First-principles data

Crystal  Space group  System  Method  Result
AgAl7  Fm-3m  cadmium substitutional on silver (Cd(Ag)), on 1 of 4 sublattice sites  rVV10  substitution energy 0.5 eV
ZrSnSe4  -  gallium substitutional on tin (Ga(Sn)) in a sheet, 16.7% Ga-doped  r2SCAN meta-GGA  vertical distance between the top and bottom atoms 3.542 angstrom; ΔA_atom/A_atom -0.856 %